{"compound": "amorphous InGaZnO4", "system": "Ga atom (bonded to 4 O and 1 H; to 4 O without the defect; 1.95 Å from the defect) at interstitial H (charge -1; as H on metal; nearest metals In at 1.9 Å, Ga at 2.0 Å, Zn at 2.6 Å, Ga at 3.1 Å and Zn at 3.4 Å)", "method": "r2SCAN meta-GGA", "remark": "not checked against measurements; a learned potential made the glass; usually not the lowest form at this charge; without the cell's charged background, about 0.2 eV higher per unit of positive charge; with the core hole its sign may differ", "initial-state Ga 1s binding-energy shift (relative to its element's mean in the defect-free film) [eV]": -0.35, "initial-state Ga 1s binding-energy shift (relative to the same atom without the defect) [eV]": 0.12}